Simulation summary

Calculations on AgCuSn (I4mm) with MS2 yield a density of states within about 0.2 eV of the Fermi level of 0.280 states/eV per atom and a mean Fermi velocity of 10.59 10⁵ m/s.
With PW91, we obtain for AgAl (P-6m2) (+0.8% (0001) biaxial strain) a density of states within about 0.2 eV of the Fermi level of 0.267 states/eV per atom, a mean Fermi velocity of 10.12 10⁵ m/s, an energy relative to the unstrained cell of 0.942 meV/atom and a mean in-plane stress, positive in tension of 0.982 GPa.
Calculations on CoRhAl2 (P4/mmm) (at 12 gigapascals) with DFT (LDA) yield a density of states within about 0.2 eV of the Fermi level of 0.398 states/eV per atom and a largest spin moment on one atom of 0.000 μB.
With PW91, we obtain for CoPdSi2 (P21) (+1.2% strain applied along the [100] axis) a density of states within about 0.2 eV of the Fermi level of 0.422 states/eV per atom.
Calculations on PtAuSnGe7 (P1) with RPBE+SOC (remark: doubtful) yield a density of states within about 0.2 eV of the Fermi level of 0.333 states/eV per atom.
Calculations on ThTc2Si2 (I4/mmm) (-0.8% biaxial strain in the (001) plane) with WC+SOC yield a density of states within about 0.2 eV of the Fermi level of 0.949 states/eV per atom.
With DFT (PBEsol), we obtain for SrFe2HfO6 (P4/mmm) a density of states within about 0.2 eV of the Fermi level of 0.523 states/eV per atom, a spin polarisation near the Fermi level of -60.46 % and a largest spin moment on one atom of 2.058 μB.
Calculations on an ultrathin sheet of ReSeTe with RPBE yield a density of states within about 0.2 eV of the Fermi level of 0.749 states/eV per atom.
Calculations on iron monosilicide (P213) (same cell size and shape as RuSi) with DFT (PBE) yield a density of states within about 0.2 eV of the Fermi level of 0.872 states/eV per atom, a spin polarisation near the Fermi level of -75.10 % and a largest spin moment on one atom of 1.159 μB.
Calculations on ScTiBiAlO6 (R3) (-1.6% (0001) biaxial strain) with DFT (PBEsol) yield a density of states within about 0.2 eV of the Fermi level of 0.361 states/eV per atom, a spin polarisation near the Fermi level of 20.08 %, a largest spin moment on one atom of 0.198 μB, an energy relative to the unstrained cell of 1.773 meV/atom and a mean in-plane stress, positive in tension of 0.101 GPa.
With TPSS, we obtain for Ni4GaAl3 (P4/mmm) a density of states within about 0.2 eV of the Fermi level of 0.414 states/eV per atom.
Calculations on OsIrS4 (P2/m) (on the lattice of OsIrSe4) with rVV10 yield a density of states within about 0.2 eV of the Fermi level of 0.968 states/eV per atom.
With LDA (VWN), we obtain for MnPtNi2 (P2/m) a density of states within about 0.2 eV of the Fermi level of 0.981 states/eV per atom, a mean Fermi velocity of 3.007 10⁵ m/s, a spin polarisation near the Fermi level of -28.64 % and a largest spin moment on one atom of 3.306 μB.
Calculations on Bi2RuFeO6 (R3) with r²SCAN+rVV10 yield a density of states within about 0.2 eV of the Fermi level of 0.590 states/eV per atom, a spin polarisation near the Fermi level of 1.63 % and a largest spin moment on one atom of 3.925 μB.
With rSCAN, we obtain for RuPt (P4/mmm) (-1.6% (001) biaxial strain) a density of states within about 0.2 eV of the Fermi level of 1.288 states/eV per atom and a mean Fermi velocity of 5.048 10⁵ m/s.
Calculations on an ultrathin sheet of ScGeGaTe4 with DFT (PBE) yield a density of states within about 0.2 eV of the Fermi level of 0.369 states/eV per atom.
With DFT (PBEsol), we obtain for MoOsHgZn (P4mm) (at 8 GPa) a density of states within about 0.2 eV of the Fermi level of 0.727 states/eV per atom and a mean Fermi velocity of 4.564 10⁵ m/s.
Calculations on NbTaV2Si4 (Pmmm) (at 4 gigapascals) with DFT (PBE) yield a density of states within about 0.2 eV of the Fermi level of 0.580 states/eV per atom.
With DFT (LDA), we obtain for TaNb3N4 (Imm2) a density of states within about 0.2 eV of the Fermi level of 0.098 states/eV per atom.
With DFT (LDA), we obtain for AgInAu2Sn (P3m1) a density of states within about 0.2 eV of the Fermi level of 0.363 states/eV per atom.
Calculations on Ti4VCN4 (Immm) (-1% (001) biaxial strain) with DFT (PBEsol) yield a density of states within about 0.2 eV of the Fermi level of 0.432 states/eV per atom, an energy relative to the unstrained cell of 3.844 meV/atom and a mean in-plane stress, positive in tension of -6.638 GPa.
Calculations on HfTa2Nb2N5 (I4mm) (-0.75% (001) biaxial strain) with DFT (r2SCAN) (remark: doubtful) yield a density of states within about 0.2 eV of the Fermi level of 0.321 states/eV per atom.
With optB86b-vdW, we obtain for Ti3Co3GeSi2 (P-62m) (-1.6% (0001) biaxial strain) a density of states within about 0.2 eV of the Fermi level of 0.717 states/eV per atom.
With RPBE, we obtain for Li2BaGa2 (I4/mmm) a density of states within about 0.2 eV of the Fermi level of 0.395 states/eV per atom.